Computed values

1. AlCo in R-3m: DFT (PBE) total magnetic moment per atom 0.36 μB/atom
2. SbFeO₃ in R3c, no. 161, spins ferromagnetic: PBE+U total magnetic moment per atom 1.00 μB/atom